According to learned potential, on a structure that it relaxed and DFT didn't, the LiAu6Zn2(3 0 1) surface [P42/mnm, #136] (slab: large) has an adsorption energy of OH predicted by a machine-learned interatomic potential on its own optimized structure, with no DFT optimization of -0.38 eV, an adsorption energy of OOH predicted by a machine-learned interatomic potential on its own optimized structure, with no DFT optimization of 3.303 eV and an E_ads(OH) − E_ads(OOH) (MLIP energies, MLIP-relaxed geometry, no DFT relaxation) of -3.69 eV.